H_i in a-In-Ga-O (In:Ga = 1:2), 180-atom sample no. 1
functional: r²SCAN + transition-state theory
remark: a learned potential made the glass; the activation energy is too high, to judge by measurements
log10 D_eff [cm²/s] (T = 100 °C, E_F = CBM, trapping at q = -1): -20.0
log10 D_eff [cm²/s] (T = 200 °C, E_F = CBM, trapping at q = -1): -16.1
log10 D_eff [cm²/s] (T = 300 °C, E_F = CBM, trapping at q = -1): -13.5
log10 D_eff [cm²/s] (T = 400 °C, E_F = CBM, trapping at q = -1): -11.7

H_i in a-In-Ga-O (In:Ga = 1:5), 180-atom sample no. 7
functional: r²SCAN + transition-state theory
remark: a learned potential made the glass; the activation energy is too high, to judge by measurements
log10 D_eff [cm²/s] (T = 100 °C, E_F = CBM, trapping at q = -1): -17.5
log10 D_eff [cm²/s] (T = 200 °C, E_F = CBM, trapping at q = -1): -14.1
log10 D_eff [cm²/s] (T = 300 °C, E_F = CBM, trapping at q = -1): -11.9
log10 D_eff [cm²/s] (T = 400 °C, E_F = CBM, trapping at q = -1): -10.4

hydrogen interstitial (H_i) in a-In-Ga-Zn-O with In:Ga:Zn = 5:1:3, 168-atom sample no. 1
functional: HSE06 (relaxed in HSE06) + transition-state theory with r²SCAN prefactors
remark: a learned potential made the glass; the activation energy is too high, to judge by measurements
log10 D (cm²/s) at 100 °C, q = +1: -17.1
log10 D (cm²/s) at 200 °C, q = +1: -13.8
log10 D (cm²/s) at 300 °C, q = +1: -11.6
log10 D (cm²/s) at 400 °C, q = +1: -10.1

V_O defect in amorphous Ga-Zn oxide, Ga/Zn = 1/1, 162-atom sample no. 3
functional: HSE06 + transition-state theory with r²SCAN prefactors
remark: a learned potential made the glass; not checked against measurements
log10 D (cm²/s) at 100 °C, q = +2: -21.3
log10 D (cm²/s) at 200 °C, q = +2: -16.7
log10 D (cm²/s) at 300 °C, q = +2: -13.8
log10 D (cm²/s) at 400 °C, q = +2: -11.7

interstitial H in amorphous In-Ga oxide (In:Ga = 2:1), 180-atom sample no. 6
functional: HSE06 + transition-state theory with r²SCAN prefactors
remark: a learned potential made the glass; the activation energy is too high, to judge by measurements
log10 D (cm²/s) at 100 °C, q = +1: -20.2
log10 D (cm²/s) at 200 °C, q = +1: -16.2
log10 D (cm²/s) at 300 °C, q = +1: -13.6
log10 D (cm²/s) at 400 °C, q = +1: -11.7

interstitial H in amorphous InGaZnO4 (cooled at 3 K/ps), 168-atom sample no. 1
functional: r²SCAN + transition-state theory
remark: a learned potential made the glass; the activation energy is too high, to judge by measurements; corrected for the glass's own relaxation
log10 D (cm²/s) at 100 °C, q = +1: -18.1
log10 D (cm²/s) at 200 °C, q = +1: -14.4
log10 D (cm²/s) at 300 °C, q = +1: -12.0
log10 D (cm²/s) at 400 °C, q = +1: -10.3

O-site vacancy in amorphous quaternary In–Ga–Zn–O, In:Ga:Zn = 1:1:2, 162-atom sample no. 3
functional: r²SCAN + transition-state theory
remark: a learned potential made the glass; not checked against measurements
log10 D (cm²/s) at 100 °C, q = +2: -18.6
log10 D (cm²/s) at 200 °C, q = +2: -14.7
log10 D (cm²/s) at 300 °C, q = +2: -12.3
log10 D (cm²/s) at 400 °C, q = +2: -10.7

H_i in a-Ga-Zn-O (Ga:Zn = 5:1), 174-atom sample no. 8
functional: DD-PBE0 + transition-state theory with r²SCAN prefactors
remark: a learned potential made the glass; the activation energy is too high, to judge by measurements
log10 D_eff [cm²/s] (T = 100 °C, E_F = CBM, trapping at q = -1): -28.4
log10 D_eff [cm²/s] (T = 200 °C, E_F = CBM, trapping at q = -1): -22.6
log10 D_eff [cm²/s] (T = 300 °C, E_F = CBM, trapping at q = -1): -18.9
log10 D_eff [cm²/s] (T = 400 °C, E_F = CBM, trapping at q = -1): -16.2